Computed values

GaAs (F-43m), Ti on Ga's site at the As core of the 30° Shockley partial, Burgers vector 1/6⟨112⟩, line along ⟨110⟩, glide plane (111), core structure: glide set, with its core atoms paired along the line, one defect per 16.0 Å of line / r²SCAN / shortest bond length of Ti at the dislocation core in the -2 charge state: 2.54 Å / Löwdin charge on Ti at the dislocation core in charge state -2: 0.91 e / m_Hirshfeld(Ti) at the dislocation core, q = -2: 0.86 μ_B / distance from the dislocation core center to the most stable site, q = -2: 1.9 Å / excess Voronoi cell volume in the defect-free core at its preferred segregation site (charge state -2): 8.0 %
GaN (#186), Ti_Ga at a perfect a-type screw dislocation in the basal plane, Burgers vector 1/3⟨11-20⟩, line along ⟨11-20⟩, core structure: shuffle set, in the middle of a six-membered ring, one defect per 12.7 Å of line / r²SCAN / shortest bond length of Ti at the dislocation core in the +1 charge state: 1.85 Å / Löwdin charge on Ti at the dislocation core in charge state +1: 1.30 e / distance from the dislocation core center to the most stable site, q = +1: 1.9 Å / excess Voronoi cell volume in the defect-free core at its preferred segregation site (charge state +1): 2.1 %